Computed values

| Formula | Case | Method | Remark | Zinc-67 quadrupolar coupling C_Q [MHz] |
|---|---|---|---|---|
| amorphous InGaZnO4 | Zn atom (bonded to 4 O; to 5 O without the defect; 2.35 Å from the defect) at an O vacancy (charge +2; the missing O was bonded to 1 In and 2 Zn; nearest metals In at 2.2 Å, Zn at 2.4 Å, Zn at 2.5 Å, Ga at 2.7 Å and Ga at 2.8 Å) | LAK on r2SCAN geometries | such values missed their lab check; a learned potential made the glass | -16.6 |